Computed values

Compound; Space group; Case; Functional; Theoretical minimum vertical band gap [eV]
orthorhombic Ag₂Cu₂OS; Cmm2; -3% uniaxial strain along [100]; B3LYP; 2.146